DFT results

With transition-state theory on HSE06-D3(BJ)//r2SCAN+rVV10, we obtain for the reaction O-[C3H9Si]* + Hf(NO3)4 → O-Hf(NO3)3* + [C3H9Si]NO3 at a full inhibitor layer of (dimethylamino)trimethylsilane (bound by SiMe3(NMe2) + H* → SiC3H9* + C2H7N; 2.5 per nm²), less one molecule per cell, on amorphous HfO2 surface with an OH density of 6.7 nm⁻² (1.19 nm² cell, gas at 10 Pa) (remark: not checked against measurements; one patch of a glass that a learned potential made; with estimated vibrations) a log10 of the site-normalised net rate (s⁻¹) at 150 °C, parallel reactions not considered of -12.4, a log10 of the site-normalised net rate (s⁻¹) at 250 °C, parallel reactions not considered of -7.6 and a log10 of the site-normalised net rate (s⁻¹) at 350 °C, parallel reactions not considered of -5.9. Calculations on the reaction [C4H7O2]* + Hf(NMe2)4 → NMe2* + [C4H7O2]Hf(NMe2)3* (Hf(NMe2)4 = tetrakis(dimethylamido)hafnium) at a full inhibitor layer of butanoic acid (bound by nPrCOOH → C4H7O2* + ½ H2; 6.1 per nm²), less one molecule per cell, on Cu (111), bare (1.48 nm² cell, gas at 10 Pa) with transition-state theory on r2SCAN+rVV10 (remark: not checked against measurements; a product has no bond to the surface, and might desorb; with estimated vibrations) yield a log10 of the site-normalised net rate (s⁻¹) at 150 °C, parallel reactions not considered of -27.7, a log10 of the site-normalised net rate (s⁻¹) at 250 °C, parallel reactions not considered of -23.4 and a log10 of the site-normalised net rate (s⁻¹) at 350 °C, parallel reactions not considered of -20.5. With transition-state theory on ωB97M-V//r2SCAN+rVV10, we obtain for the reaction O-[C3H9Si]* + TiBr4 → O-TiBr3* + [C3H9Si]Br at a full inhibitor layer of (dimethylamino)trimethylsilane (bound by SiMe3(NMe2) + H* → SiC3H9* + C2H7N; 2.8 per nm²), less one molecule per cell, on amorphous SiO2 surface with an OH density of 4.1 nm⁻² (1.45 nm² cell, gas at 10 Pa) (remark: not checked against measurements; one patch of a glass that a learned potential made; the slab has a lower form; with estimated vibrations) a log10 of the site-normalised net rate (s⁻¹) at 250 °C, parallel reactions not considered of -11.8, a log10 of the site-normalised net rate (s⁻¹) at 400 °C, parallel reactions not considered of -9.2 and a log10 of the site-normalised net rate (s⁻¹) at 550 °C, parallel reactions not considered of -7.6. Calculations on the reaction [C4H7O2]* + Ru(EtCp)2 → EtCp* + [C4H7O2]Ru(EtCp)* (Ru(EtCp)2 = bis(ethylcyclopentadienyl)ruthenium) at a full inhibitor layer of butanoic acid (bound by nPrCOOH → C4H7O2* + ½ H2; 5.6 per nm²) on pristine TiN(100) (1.78 nm² cell, gas at 10 Pa) with transition-state theory on r2SCAN+rVV10 (remark: not checked against measurements; from a constrained structure, not a true saddle; the final products' energy is unknown; with estimated vibrations) yield a log10 of the site-normalised net rate (s⁻¹) at 150 °C, parallel reactions not considered of -87.6, a log10 of the site-normalised net rate (s⁻¹) at 250 °C, parallel reactions not considered of -71.0 and a log10 of the site-normalised net rate (s⁻¹) at 350 °C, parallel reactions not considered of -59.7. With transition-state theory on r2SCAN+rVV10, we obtain for the reaction HfCl4 → HfCl3* + Cl* at a full inhibitor layer of trimethoxy(propyl)silane (bound by Si(nPr)(OMe)3 → SiC6H15O3* + ½ H2; 1.9 per nm²) on bare Ru(0001) (1.57 nm² cell, gas at 10 Pa) (remark: not checked against measurements; from a constrained structure, not a true saddle; the inhibitors move aside, over an unknown barrier; the top may be a constrained point on the way into the layer; with estimated vibrations) a log10 of the site-normalised net rate (s⁻¹) at 350 °C, parallel reactions not considered of 2.0. Calculations on the reaction Co(C5H5)(CO)* + H2 → CoH(C5H5)(CO)* + H* (with that H on an atom that held the fragment) on amorphous Si3N4 with 4.3 NH2 and 4.3 NH per nm², carrying the product of CoCp(CO)2 → Co(C5H5)(CO)* + CO (1.16 nm² cell, gas at 10 Pa) with transition-state theory on rev-vdW-DF2//r2SCAN+rVV10 (remark: not checked against measurements; a spin crossing wasn't calculated; from a constrained structure, not a true saddle; its edge-sharing tetrahedra may be unusually reactive; its electronic state is in doubt; one patch of a glass that a learned potential made; other bonds change too; the path runs on past a lower product; the precursor's own reaction is doubtful; the product can fall back, so it assumes a further step that takes 1 s; the slab has a lower form; with estimated vibrations) yield a log10 of the site-normalised net rate (s⁻¹) at 150 °C, parallel reactions not considered of -12.4, a log10 of the site-normalised net rate (s⁻¹) at 250 °C, parallel reactions not considered of -12.0, a log10 of the site-normalised net rate (s⁻¹) at 350 °C, parallel reactions not considered of -11.8 and a log10 of the site-normalised net rate (s⁻¹) at 450 °C, parallel reactions not considered of -11.6. With transition-state theory on rev-vdW-DF2//r2SCAN+rVV10, we obtain for the reaction Ta(NtBu)(NMe2)3 → C10H26N4Ta* + H* (by C-H scission; Ta(NtBu)(NMe2)3 = (tert-butylimido)tris(dimethylamido)tantalum) at a full inhibitor layer of aniline (bound by aniline → C6H6N* + ½ H2; 2.7 per nm²), less one molecule per cell, on W (110), bare (1.48 nm² cell, gas at 10 Pa) (remark: not checked against measurements; assumes that the H is carried off; its electronic state is in doubt; with estimated vibrations) a log10 of the site-normalised net rate (s⁻¹) at 150 °C, parallel reactions not considered of -1.2, a log10 of the site-normalised net rate (s⁻¹) at 250 °C, parallel reactions not considered of -2.3 and a log10 of the site-normalised net rate (s⁻¹) at 350 °C, parallel reactions not considered of -3.0. With transition-state theory on ωB97M-V//r2SCAN+rVV10, we obtain for the reaction Ru(dmbd)(CO)3 → Ru(dmbd)(CO)2* + CO (Ru(dmbd)(CO)3 = tricarbonyl(2,3-dimethylbutadiene)ruthenium) on clean, unfunctionalized surface of amorphous Al2O3 (1.11 nm² cell, gas at 10 Pa) (remark: r2SCAN+rVV10 missed its lab check on sticking probabilities; one patch of a glass that a learned potential made) a log10 of the site-normalised net rate (s⁻¹) at 150 °C, parallel reactions not considered of -6.5, a log10 of the site-normalised net rate (s⁻¹) at 250 °C, parallel reactions not considered of -5.6, a log10 of the site-normalised net rate (s⁻¹) at 350 °C, parallel reactions not considered of -5.0 and a log10 of the site-normalised net rate (s⁻¹) at 450 °C, parallel reactions not considered of -4.5.